## Sc5Si3 [P63/mcm], Y substituting for Sc (15-fold site), 1 in 30
r2SCAN meta-GGA results
electronic DOS in a window of about ±0.4 eV centered on the Fermi energy: 0.606 states/eV per atom

## Fe$_3$Co$_4$NiB$_4$ [Cmm2]
TM results
electronic DOS in a window of about ±0.4 eV centered on the Fermi energy: 0.720 states/eV per atom
electron spin polarization in an energy window around E$_F$: -39.33 %
max. atomic spin moment m$_s$: 2.223 Bohr magnetons

## TiF$_3$ [Pm-3m], substitutional Cl impurity at the F site (Cl$_\text{F}$), substituted fraction x = 1/24
r2SCAN meta-GGA results
electronic DOS in a window of about ±0.4 eV centered on the Fermi energy: 0.339 states/eV per atom
electron spin polarization in an energy window around E$_F$: 99.66 %
net spin magnetisation per cell: 8 Bohr magnetons
max. atomic spin moment m$_s$: 0.894 Bohr magnetons

## Ti5C3Si2 [R-3m], W substituting for Ti (site 1 of 3), 1 in 20
DFT-LDA results
electronic DOS in a window of about ±0.4 eV centered on the Fermi energy: 0.358 states/eV per atom

## AuCu$_5$Sn$_4$ [P1], neutral interstitial Cu (Cu$_\text{i}$), 30 atoms per supercell
r2SCAN meta-GGA results
electronic DOS in a window of about ±0.4 eV centered on the Fermi energy: 0.303 states/eV per atom

## monoclinic LaCrO4 [P2_1/c, no. 14], point defect Cl_O (site 1 of 4), on 1 of 16 sublattice sites
DFT (PBEsol) results
electronic DOS in a window of about ±0.4 eV centered on the Fermi energy: 0.354 states/eV per atom
electron spin polarization in an energy window around E$_F$: 96.77 %
net spin magnetisation per cell: 5 Bohr magnetons
max. atomic spin moment m$_s$: 1.373 Bohr magnetons

## RuIr$_3$ [C2/m], substitutional Au impurity at the Ir site (Au$_\text{Ir}$) (site 3 of 3), substituted fraction x = 1/24
DFT-LDA results
electronic DOS in a window of about ±0.4 eV centered on the Fermi energy: 0.936 states/eV per atom

## Co$_3$NiAl$_4$ [P4/mmm], neutral Al monovacancy (V$_\text{Al}$) (next to 8 Co), 32 atoms per supercell
OFR2 results
electronic DOS in a window of about ±0.4 eV centered on the Fermi energy: 0.473 states/eV per atom
electron spin polarization in an energy window around E$_F$: 9.32 %
max. atomic spin moment m$_s$: 0.254 Bohr magnetons

## NbW$_4$CN$_4$ [P3m1], substitutional As impurity at the N site (As$_\text{N}$) (site 2 of 4), substituted fraction x = 1/16
rev-vdW-DF2 results
electronic DOS in a window of about ±0.4 eV centered on the Fermi energy: 0.303 states/eV per atom

## SnGe$_6$Si [R3]
DFT (PBEsol) results
electronic DOS in a window of about ±0.4 eV centered on the Fermi energy: 0.198 states/eV per atom

## Fe3Ge [Fm-3m], Pt substituting for Ge, 1 in 8
r2SCAN meta-GGA results
electronic DOS in a window of about ±0.4 eV centered on the Fermi energy: 0.762 states/eV per atom
electron spin polarization in an energy window around E$_F$: -51.44 %
max. atomic spin moment m$_s$: 2.739 Bohr magnetons

## CuCr$_2$Te$_4$ [I4$_1$/amd], substitutional Ga impurity at the Cu site (Ga$_\text{Cu}$), substituted fraction x = 1/4
r2SCAN+rVV10 results
electronic DOS in a window of about ±0.4 eV centered on the Fermi energy: 0.234 states/eV per atom
electron spin polarization in an energy window around E$_F$: 34.84 %
net spin magnetisation per cell: 23.02 Bohr magnetons
max. atomic spin moment m$_s$: 3.236 Bohr magnetons